Computed values

ScCu₆Si₂ [P4/mmm]
functional: DFT (r2SCAN)
lowest E_f (antisite pair): 0.44 eV

Mg₂Co₅B₄ [Fmmm]
functional: DFT (r2SCAN)
lowest E_f (antisite pair): 2.14 eV

CaMg2Ga4 [C2/c]
functional: DFT (r2SCAN)
lowest E_f (antisite pair): 0.53 eV

Mn7Fe3 [P21]
functional: DFT (r2SCAN)
lowest E_f (antisite pair): -0.31 eV

Ag₂BeSnSe₄ [I-4], elements: metals
functional: r²SCAN+rVV10
lowest E_f (antisite pair): 0.85 eV

Fe₄AlGe [C2/m]
functional: DFT (r2SCAN)
lowest E_f (antisite pair): 0.12 eV

Y₂Si₃ [P-1]
functional: DFT (r2SCAN)
remark: another defect is cheaper
lowest E_f (antisite pair): 2.82 eV

HoIrSn [P-62m]
functional: DFT (r2SCAN)
lowest E_f (antisite pair): 1.99 eV

Zn₂Sn₂Sb₃P [C2]
functional: DFT (r2SCAN)
lowest E_f (antisite pair): 0.55 eV

Mn₄FeGe [Cmmm]
functional: DFT (r2SCAN)
lowest E_f (antisite pair): 0.13 eV

Fe2VSe4 [C2/m]
functional: DFT (r2SCAN)
lowest E_f (antisite pair): 0.08 eV

half-Heusler YPdSb [F-43m]
functional: DFT (r2SCAN)
remark: another defect is cheaper
lowest E_f (antisite pair): 6.74 eV

ordered AlAs₀.₈₇₅P₀.₁₂₅ [F-43m]
functional: hybrid DFT (HSE06)
lowest E_f (antisite pair): 4.48 eV

Ag2HgGeSe2S2 [C2]
functional: hybrid DFT (HSE06)
lowest E_f (antisite pair): 0.16 eV

LaBiSe [P4/nmm]
functional: r²SCAN+rVV10
lowest E_f (antisite pair): 3.59 eV

Mg2Si [Fm-3m]
functional: DFT (r2SCAN)
lowest E_f (antisite pair): 4.34 eV

YAgTe2 [P-421m]
functional: DFT (r2SCAN)
lowest E_f (antisite pair): 1.00 eV

Ag₂BeSnTe₄ [I-42m]
functional: DFT (r2SCAN)
lowest E_f (antisite pair): 0.13 eV

CaY₂O [R-3m]
functional: DFT (r2SCAN)
lowest E_f (antisite pair): 0.26 eV

Mn₆Co₅Al [Cmmm]
functional: DFT (r2SCAN)
lowest E_f (antisite pair): -0.73 eV

CuHg₂InSe₄ [I-42m], elements: metals
functional: r²SCAN+rVV10
lowest E_f (antisite pair): 0.11 eV

Mg₄Rh₅In [R-3m], elements: metals
functional: DFT (r2SCAN)
lowest E_f (antisite pair): -0.06 eV

SrCaCdP2 [Cmc21]
functional: DFT (r2SCAN)
lowest E_f (antisite pair): 0.45 eV

Zr6FeBi2 [P-62m]
functional: DFT (r2SCAN)
lowest E_f (antisite pair): 1.28 eV